[r2SCAN shifted to the HSE06 gap] La2O2(SO4) (space group I-42m): onset of direct absorption at 1 per μm = 6.81 eV, theoretical onset above band gap = 0.08 eV, onset of direct absorption at 10 per μm = 6.93 eV, direct absorption at 589 nm = 0.00 per μm, efficiency of an ideal solar cell 0.5 μm thick by direct absorption = 0.0 %
[r2SCAN] three-layer Aurivillius La2Bi2Ti3O12: field gradient Vzz (La) = 2.15 ×10²¹ V/m², field gradient's asymmetry (La) = 0.00, quadrupole coupling size (La) = 10.7 MHz, highest NQR line (La) = 2.30 MHz, field gradient Vzz (Bi) = -25.3 ×10²¹ V/m², field gradient's asymmetry (Bi) = 0.00
[r2SCAN] La4Pt6O19 (space group I23): volume = 12.8 Å³/atom
[r2SCAN+rVV10 shifted to the HSE06 gap] YAlTe2 (space group Pm): theoretical onset above band gap = 0.13 eV, onset of direct absorption at 10 per μm = 1.07 eV, direct absorption at 589 nm = 52 per μm, efficiency of an ideal solar cell 0.5 μm thick by direct absorption = 4.3 %
[HSE06] Rb2K3TcO6 (space group C2/m): theoretical least direct gap = 2.87 eV, theoretical band gap with spin-orbit coupling = 2.83 eV
[r2SCAN+rVV10] EuAl2Se4 (space group Cccm): mean electron effective mass = 0.65 m_e
[HSE06] Sr2CdSbP (space group Cmc2_1): theoretical band gap = 1.03 eV
[r2SCAN] SrAg2Si2 (space group P4/nmm): wavelength (dip in reflectance) = 440 nm, reflectance (dip in reflectance) = 28 %
[r2SCAN] WMnNi14 (space group P4/mmm): states at Fermi level with spin-orbit coupling = 1.13 per eV per atom, cohesive energy with spin-orbit coupling = 4.70 eV/atom
[r2SCAN] Er2AlSi2 (space group Immm): mean interband ε2 from 800 to 2500 nm = 18
[r2SCAN] Na5AgF6 (space group C2/m): electrons per atom (filled shells, Ag 4d) = 10, band centre from the valence band top (filled shells, Ag 4d) = -0.97 eV, electrons per atom (filled shells, F 2p) = 5.8, band centre from the valence band top (filled shells, F 2p) = -3.24 eV
[r2SCAN] Sr2RhH7 (space group C2/c): mean electron effective mass = 1.60 m_e
[r2SCAN+U] CrAsO4 (space group Imma): effective density of valence states at 300 K = 1.5e+21 per cm³, distance to the next valence band of its spin = 0.00 eV, distance to the valence top of the other spin = 0.06 eV
[r2SCAN] Co4PdPt5 (space group P4/mmm): mean interband ε2 from 800 to 2500 nm = 47
[r2SCAN] CsNaBe2F6 (space group C2/c): volume = 14.1 Å³/atom
[HSE06] SrNdAuTe3 (space group Cmcm) (remark: 4f levels left out): theoretical band gap = 1.17 eV
[r2SCAN] Ag2Au2Bi (space group C2/m): plasma frequency = 5.37 eV, rms Fermi velocity = 9.55 ×10⁵ m/s, resistivity times mean free path = 17.4 ×10⁻¹⁶ Ω m², lowest plasma frequency = 4.74 eV, highest plasma frequency = 6.04 eV, resistivity times mean free path along best axis = 14.5 ×10⁻¹⁶ Ω m²
[r2SCAN] AgAu6Sb (space group Fmmm): electrons per atom (filled shells, Sb 5p) = 3.5, band centre from the Fermi level (filled shells, Sb 5p) = -4.34 eV
[r2SCAN] CaRhGa6 (space group P4/mmm): mean Bader basin volume (Ca) = 14.6 Å³, mean Bader basin volume (Rh) = 20.2 Å³, mean Bader basin volume (Ga) = 18.8 Å³
[r2SCAN] Fe2Rh9Ir (space group P4/mmm): resistivity times mean free path along worst axis = 17.2 ×10⁻¹⁶ Ω m²
[r2SCAN] Mg2Ni3In2 (space group R-3m): volume = 16.0 Å³/atom
[r2SCAN+rVV10] KYbSe2 (space group R-3m): interband ε2 (0.5 eV) = 2.5, interband ε2 (0.75 eV) = 5.0, interband ε2 (1 eV) = 2.7, interband ε2 (1.25 eV) = 1.1, interband ε2 (1.5 eV) = 3.0, interband ε2 (2 eV) = 0.47
[r2SCAN+rVV10] La2ONAt (space group C2/m): theoretical least direct gap = 2.64 eV, theoretical band gap with spin-orbit coupling = 2.51 eV, theoretical least direct gap with spin-orbit coupling = 2.64 eV
[r2SCAN] Ni2PtGe (space group I4/mcm): states at the Fermi level per eV per atom of its element (Ni 3d) = 0.50, states at the Fermi level per eV per atom of its element (Pt 5d) = 0.27, states at the Fermi level per eV per atom of its element (Ge 4s) = 0.015, states at the Fermi level per eV per atom of its element (Ge 4p) = 0.092